crystal	space group	system	theory	remark	result
gas-phase conversion of SiH(CH3)3 to CH3SiH(CH3)PH2 via protonolysis by PH3 with release of CH4	-	-	PW6B95-D3(BJ)//ωB97X-D3(BJ)	-	ΔH_rxn at 298 K -25.2 kJ/mol
gas-phase oxidative addition Ru(CH3)Cp(CO) + GeH4 → RuH(GeH3)(CH3)Cp(CO)	-	-	PW6B95-D3(BJ)//ωB97X-D3(BJ)	the same calculation in ωB97M-V missed its lab check on transition metals' reaction enthalpies	ΔH_rxn at 298 K -136.9 kJ/mol
V_O near the SiO2/polar-face 4H-SiC interface (model 3)	-	5.3 Å into the amorphous SiO2 from interface 1, the Si face (0001) of 4H-SiC against SiO2, site bonded to 2 Si	HISS	one site in one model; not converged with the cell's size; the same calculation in HSE06 missed its lab check	effective correlation energy U for defect charge q = +1 -2.12 eV
Ca-Ti co-doped wurtzite GaN with 16.7% Ca and 16.7% Ti on the cation sites	-	biaxially strained (0%) (0001) film, single Ga32Ca8Ti8N48 SQS, coherent polarization reversal through the layered hexagonal phase	r²SCAN+rVV10	not checked against measurements	polarization switching barrier 380.1 meV per formula unit; energy of the polarization-reversed state with respect to the starting state, for a fixed dopant arrangement 0.4 meV per formula unit; switched charge density along c divided by two (Ps) 120.4 μC/cm²
amorphous SiO2 with 4.1 OH/nm²	-	gain peak (mostly the bend of OH bonded to Si) in the infrared difference spectrum (after less before, reacting groups only, field normal to the surface, 20 cm-1 line width) of the step O-H* + SiMe3(OMe) → O-SiMe2(OMe)* + CH4, slab model with a cell area of 1.5 nm²	r²SCAN+rVV10	such values missed their lab check in r2SCAN+rVV10; one small patch, and a learned potential made the glass; the product may have lower forms	vibrational frequency in the harmonic approximation 1217 cm^-1
clean InAs(111)B-2×2	-	reaction AsH2C(CH3)3(g) → AsHC(CH3)3* + H* (dissociative adsorption) at two atoms of one trimer (bare As and bare As), 1.92 nm² cell	rev-vdW-DF2//r²SCAN+rVV10	r2SCAN+rVV10 missed its lab check on barriers	ΔE‡ (from the adsorbed state) 1.71 eV; relative energy of the transition state (zero = separated reactants) 1.28 eV; reverse barrier height Eb,rev 1.56 eV; overall barrier height, largest energy difference between any state and a later, higher one 1.71 eV
H_i near the SiO2/Si0.5Ge0.5(001) interface, Si0.5Ge0.5 strained to Si	-	1.1 Å deep in the amorphous SiO2 measured from interface #2, number of Si bonds 2 for charge +1 e and 1 for charge -1 e	HSE06	one site in one model; its rebonding leaves an atom further out short of a bond; its depth differs with its charge	net magnetic moment (spin only) in charge state -1 0.00 μB; shortest bond length of the H atom, to Si, charge state -1 1.530 Å; Q(H) from IAO analysis, charge state -1 -0.18 e
amorphous In-Ga mixed oxide with a molar In-to-Ga ratio of 1:5	-	O atom (bonded to 1 In and 2 Ga; 3.89 Å from the defect) at interstitial H (charge -1; as a hydroxyl; nearest metals Ga at 2.6 Å, Ga at 2.7 Å, Ga at 2.8 Å, Ga at 2.9 Å and Ga at 3.0 Å)	r²SCAN	not checked against measurements; a learned potential made the glass; metals trap two of the electrons, and in HSE06 such forms are almost never as stable as charge +1; includes a lasting rearrangement of the glass; without the cell's charged background, about 0.2 eV higher per unit of positive charge; with the core hole its sign may differ	O 1s BE shift (initial state only) vs. mean O BE of the defect-free film 0.37 eV; O 1s binding energy shift in the initial-state approximation, relative to the same atom without the defect 0.17 eV
short-circuited RuAl(110)/Hf0.5Zr0.5O2(001)/RuAl(110) capacitor with a ferroelectric Pca2_1 film	-	8 cation planes thick, ordered alloy, CsCl-type RuAl strained to fit the film, abrupt single-domain model, polarization counted from cubic fluorite, with 1/2 O removed and 1/2 N added for each outermost cation at its top interface, polarized toward the top interface	r²SCAN+rVV10	not checked against measurements	through-thickness electric field in the film (positive along P, negative against it) 0.2 MV/cm
thermal ALD of Ni2Si on Ni-terminated δ-Ni2Si(100) (axes b < a < c) from Ni(EtCp)2, then SiH3Cl	-	doses: 10 Pa for 2 s then 100 Pa for 10 s, with 5 s purges	a mean-field microkinetic model on rev-vdW-DF2 (worse than guessing on published processes)	this model missed its lab check; growth from the precursor alone may be false; the model has no sink for the precursor's carbon, so any that stays limits growth; some by-products' volatility is assumed; saturation is unsure, as dense layers rebuild the surface; by-products leave only because the model's crowding weakens their binding; unlimited, CVD-like growth from an endless supply of gas, off the film's composition, with solid SiC favoured; not yet steady	net growth per cycle (GPC) of Ni at 400 °C 1.5 atoms/nm²; net growth per cycle (GPC) of Si at 400 °C 3.0 atoms/nm²
Al(C2H5)2(EtCp) adsorbed on Al-terminated Ni2Al3(10-11)	-	-	detailed balance with unit sticking on optB88-vdW//rev-vdW-DF2	the same calculation in rev-vdW-DF2 missed its lab check on binding energies; an adsorbate's ring lies on the surface, and has nearly left its metal	log10(kd/s⁻¹) for desorption at 200 °C -4.2; log10(kd/s⁻¹) for desorption at 300 °C -0.2; log10(kd/s⁻¹) for desorption at 400 °C 2.6
gas-phase reaction TaMe5 + H2O → TaMe4(OH) + CH4	-	-	PBE0-D3(BJ)	not checked against measurements	entropy of reaction at 298 K and 1 bar -3 J/(mol K)
gas-phase ligand-exchange reaction Pt(CH2CHCH2)2 + Si2H6 → PtH(CH2CHCH2) + CH2CHCH2SiH2SiH3	-	-	CCSD(T)//ωB97X-D3(BJ)	not checked against measurements	ΔH_rxn at 298 K 115.0 kJ/mol
beta-Si3N4	-	Al_Si–Vac_N, N site, CN = 3 (Si), d_avg = 1.74 Å, M = 1 μB (q = -1), 0 μB (q = -2)	HSE06	the pair isn't bound at some charges	configuration coordinate displacement ΔQ for the -1/-2 transition 1.48 amu^½ Å; maximum displacement of any atom between the q = -1 and q = -2 geometries 0.18 Å
4H-SiC	P63mc	Al_C defect, hexagonal C site, spin moment 1 μB in charge state 0 and 0 μB in charge state -1, metastable in charge state -1	HISS	the same atoms are lower as another defect; such values missed their lab check	photon energy of vertical emission on electron capture at charge 0, if radiative 1.13 eV; vertical excitation energy from the defect level to the CBM, initial charge state -1 1.95 eV; photon energy of vertical emission on hole capture at charge -1, if radiative 1.73 eV; vertical hole photoionization energy of the defect in charge state 0 2.55 eV
wurtzite BeO	P63mc	F on O's site next to Li on Be's site, in its lowest form at each charge	DD-r²SCAN	not checked against measurements	lowest principal elastic dipole moment at charge 0 (positive sign: defect expands the lattice) 6.5 eV; P2 (q = 0), elastic dipole tensor eigenvalue with P1 ≤ P2 ≤ P3 (positive for expansion) 7.4 eV; highest principal component of the elastic dipole tensor, P_max (charge state 0, positive for expansion of the host) 8.0 eV
amorphous Ga-Zn mixed oxide with a molar Ga-to-Zn ratio of 5:1	-	O atom (bonded to 2 Ga and 1 Zn; 3.28 Å from the defect) at interstitial H (charge -1; as a hydroxyl; nearest metals Ga at 2.5 Å, Zn at 2.6 Å, Ga at 2.7 Å, Zn at 2.8 Å and Ga at 3.0 Å)	r²SCAN	not checked against measurements; a learned potential made the glass; metals trap two of the electrons; without the cell's charged background, about 0.2 eV higher per unit of positive charge; with the core hole its sign may differ	O 1s BE shift (initial state only) vs. mean O BE of the defect-free film 0.30 eV; O 1s binding energy shift in the initial-state approximation, relative to the same atom without the defect 0.07 eV
one HF molecule on free-standing monolayer H-phase MoS2 with a hole of one hexagonal ring (three Mo and three S columns)	-	dissociatively chemisorbed	HSE06-D3(BJ) on r²SCAN+rVV10 geometries	one such state, which may not be the lowest	total spin moment Ms 2 μB; magnitude of the largest atomic moment opposing the main one, in its PAW sphere 0.26 μB; maximum atomic magnetic moment, absolute value integrated over the PAW sphere 1.04 μB; theoretical Γ-point band gap (72-atom sheet supercell) 0.62 eV
surface reaction CH3OH_ads → CH3O_ads + H_ads on Ir(111) with 2.9 × 10¹⁴ cm⁻² of preadsorbed CH2CHCH2	-	periodic surface cell of 1.03 square nanometres	harmonic transition-state theory on RPBE//rev-vdW-DF2	any barrier to entering the layer is left out	log₁₀ of the reaction probability per gas-surface collision at 300 °C, without blocking by the layer -12.3
amorphous Ga-Zn oxide (Ga:Zn = 1:1)	-	O atom (bonded to 1 Ga and 3 Zn at 1.91 to 2.02 Å), defect-free, quenched sample 8	r²SCAN	such values missed their lab check; a learned potential made the glass	nuclear quadrupole coupling constant C_Q of ¹⁷O -2.50 MHz; quadrupole asymmetry parameter η 0.72
MoC	P-6m2	vacancy-mediated Ag diffusion, C-site substitutional–vacancy pair, vacancy also on the C site	r²SCAN	not checked against measurements; the host rearranges differently round the pair and the lone vacancy	vacancy–solute binding energy, positive for attraction 0.74 eV
gas-phase conversion of GeCl4 to GeCl3SCH3 via protonolysis by CH3SH with release of HCl	-	-	transition-state theory with Eckart tunneling on PBE0-D3(BJ)//ωB97X-D3(BJ)	the same calculation in ωB97M-V missed its lab check on rates	log10(k∞/cm³ molecule⁻¹ s⁻¹) at 100 °C -25.1; log10(k∞/cm³ molecule⁻¹ s⁻¹) at 200 °C -22.8; log10(k∞/cm³ molecule⁻¹ s⁻¹) at 300 °C -21.2; log10(k∞/cm³ molecule⁻¹ s⁻¹) at 400 °C -20.1
gas-phase dissociative ionization e⁻ + Y(NH2)(NEtMe)2 → Y(NH2)(NEtMe) + NEtMe⁺ (rearranged) + 2 e⁻	-	-	r²SCAN-D4//ωB97X-D3(BJ)	not checked against measurements	thermodynamic energy threshold E_thr at 0 K 8.67 eV
bare wurtzite ZnO(10-10)	-	surface Zn atom (bonded to 2 O, and to Cl of the adsorbate; 0.1 Å above the adsorbate-free surface's top heavy atom) beside the adsorbed product of the step TiCl3* → TiCl2* + Cl* (earlier: TiCl4 dissociates at its bond to Cl), coverage 0.75 per nm²	r²SCAN on r²SCAN+rVV10 geometries	the product may have lower forms	ground-state Bader charge of Zn 1.20 e; Bader atomic charge q(Zn) in the core-hole final state, hole charge counted 1.73 e